Calculated properties

r²SCAN with spin-orbit coupling, self-consistent predicts that Zn2Os2Mn4C in P4/mmm, No. 123 has a MAE per unit volume K in r2SCAN with self-consistent spin-orbit coupling of -21.62 MJ/m³ and a MAE per magnetic atom (r2SCAN, self-consistent) of -3.896 meV.
r²SCAN with spin-orbit coupling, self-consistent gives Co2B in Pnma a MAE per unit volume K in r2SCAN with self-consistent spin-orbit coupling of 0.85 MJ/m³ and a MAE per magnetic atom (r2SCAN, self-consistent) of 0.069 meV.
r²SCAN with spin-orbit coupling, self-consistent predicts that Hf2ZrTaFe8 in P3m1 has a MAE per unit volume K in r2SCAN with self-consistent spin-orbit coupling of 0.29 MJ/m³ and a MAE per magnetic atom (r2SCAN, self-consistent) of 0.039 meV.
r²SCAN with spin-orbit coupling, self-consistent gives NiCo3 in P6_3/mmc, No. 194 a MAE per unit volume K in r2SCAN with self-consistent spin-orbit coupling of -0.26 MJ/m³ and a MAE per magnetic atom (r2SCAN, self-consistent) of -0.017 meV.
r²SCAN with spin-orbit coupling, self-consistent predicts that LaMn2PN in Cmcm has a MAE per unit volume K in r2SCAN with self-consistent spin-orbit coupling of 0.32 MJ/m³ and a MAE per magnetic atom (r2SCAN, self-consistent) of 0.078 meV.